Computed values

We ran PBE on SrCeO₃ (P3m1) ((0001) biaxial strain, ε∥ = -4.5%, ε⊥ = 0) and found that its strain energy Es is 67.56 meV per atom and its average in-plane stress (tensile positive) is -16.58 GPa.
We ran r²SCAN on MgZn₃O₄ (C2/m) (remark: without LO-TO splitting) and found that its maximum zone-center phonon frequency (no LO-TO splitting) is 542 cm⁻¹.
We ran PBEsol on Ti₂SiGe (Pmmm) (under an applied pressure of 10 GPa) (remark: doubtful) and found that its electronic density of states at the Fermi level N(EF) is 0.510 states/eV per atom.
When In₂Al₄N₅Sb (P3m1) is calculated with optB88-vdW, the calculated energy gap is 0.00 eV.
When GeSn₃S₅Se₃ (Pm) is calculated with LDA (remark: doubtful), the directional harmonic mean hole mass ⟨1/mh*⟩⁻¹ is 0.684 m_e.
When SnGe₃Se₃Te (Pm) (shear strain of +5.4% between the [100] and [010] directions) is calculated with LDA, the calculated energy gap is 0.18 eV.
When a sheet of GeBi2STe3 (+1.5% uniaxial strain in its plane, at right angles to a shortest lattice vector) is calculated with PBE (remark: doubtful), the electron affinity is 4.96 eV.
When TaMoN (P3m1) (constrained to the HfMoN lattice) is calculated with PW91, the calculated energy gap is 0.00 eV.
We ran MS2 on VWO4 (I-4m2) and found that its density of states within about 0.2 eV of the Fermi energy is 0.339 states/eV per atom.
When RbPb₂I₅ (I4/mcm) is calculated with PET-MAD-S 1.6 (machine-learned potential) (remark: without LO-TO splitting), the maximum zone-center phonon frequency (no LO-TO splitting) is 116 cm⁻¹.
We ran rev-vdW-DF2 on a 2D slab of Ge₄SSeTe₂ and found that its E_vac − E_VBM is 4.64 eV.
We ran MACE-MPA-0 (machine-learned potential) on TiSnS₄ (Cmmm) and found that its formation energy is -0.67 eV per atom.